| Compound | Symmetry | Method | Result |
|---|---|---|---|
| tetragonal Ge4 In1 Pd3 Sr2 | P-4m2, tetragonal | r2SCAN | dNN(Pd–Ge) 2.50 Å; dNN(In–Ge) 2.71 Å; dNN(Sr–Ge) 3.32 Å |
| hexagonal Ca5 Mn1 O33 Pb9 Si9 | P-6, hexagonal | r2SCAN+U | site-projected magnetic moment of Mn 4.32 μ_B |
| tetragonal Nb1 Ru1 Ta6 | I4/mmm, tetragonal | r2SCAN | DOS at the Fermi level 0.85 per eV per atom |
| monoclinic As4 Mn1 S7 | C2/m, monoclinic | r2SCAN+rVV10 | avg. Bader charge (Mn) 1.27 e; avg. Bader charge (As) 0.92 e; avg. Bader charge (S) -0.71 e |
| monoclinic Te6 V2 W1 | C2/m, monoclinic | r2SCAN+rVV10 | compression modulus 30 GPa |
| rhombohedral potassium yttrium sulfate | R-3, rhombohedral | r2SCAN | electric field gradient Vzz at K 1.33 ×10²¹ V/m²; asymmetry parameter of the electric field gradient at K 0.00; modulus of the potassium nuclear quadrupole coupling e²Qq/h 1.93 MHz; highest zero-field quadrupole resonance frequency of the K nuclei 0.967 MHz; electric field gradient Vzz at Y -2.19 ×10²¹ V/m²; asymmetry parameter of the electric field gradient at Y 0.00 |
| monoclinic Ge1 K1 O5 U1 | C2/c, monoclinic | HSE06 | theoretical band-gap energy 3.9 eV |
| trigonal Ba2 Pt1 Sn6 | P-3m1, trigonal | r2SCAN | DOS at the Fermi level 0.38 per eV per atom |